Calculated properties

At the PET-MAD-S 1.6 (machine-learned potential) level, Cd7S4Te3 (space group #44) shows an enthalpy of formation of -0.69 eV/atom.